Simulation summary

Task: estimate the r2SCAN+D3(BJ) result for Ga4Te3Se (P3m1) (at 3 GPa) (remark: without LO-TO splitting).
Answer: top optical phonon 309 cm⁻¹

Task: estimate the SevenNet-l3i5 (machine-learned potential) result for Hf2N4NbZr (Pmmm, No. 47).
Answer: energy of formation -1.57 eV per atom

Q: What does PBEsol give for GaPtZr (P63/mmc, No. 194)?
A: The elastic constant C33 is 188.8 GPa, the elastic constant C44 is 51.24 GPa, the Poisson's ratio (Hill average) is 0.322, the longitudinal speed of sound in a polycrystal is 4.647 km/s, the transverse speed of sound in a polycrystal is 2.379 km/s and the elastic Debye temperature is 310.4 K.

Task: estimate the PBEsol result for HfTiZn (P4/nmm, No. 129).
Answer: energy of formation -0.01 eV per atom

Task: estimate the PBEsol result for CrMo2NbO6 (R3, No. 146) (remark: doubtful).
Answer: lowest optical phonon at the zone centre (negative if imaginary) 175.1 cm⁻¹

Q: What does PET-MAD-S 1.6 (machine-learned potential) give for InGaAl2N3As (Pm)?
A: The volume is 14.2 Å³ per atom.

Q: What does r2SCAN give for Sc2In2Al3N7 (R3m) (remark: without LO-TO splitting)?
A: The top optical phonon is 736 cm⁻¹.

Task: estimate the PBEsol result for CdPb2Se4Sn (Pm, No. 6) (remark: without LO-TO splitting).
Answer: top optical phonon 186 cm⁻¹